First-principles data

PBEsol gives Mo$_{4}$SSe$_{5}$Te$_{2}$ (space group P3m1) (P3m1 order with 4% unlike pairs) (remark: doubtful: it includes the strain energy of another functional's geometry) a total energy with respect to the P3m1 configuration with 12% unlike-atom pairs of 1.169 meV atom⁻¹.